Calculated properties

At the PBEsol level, NaAuAl2Se4 (I-4, no. 82) (remark: doubtful: the cell and its end members may not have kept one structure) shows an enthalpy of mixing ΔH_mix from the I-42d end members NaAlSe2 and AuAlSe2 of 21.41 meV per atom.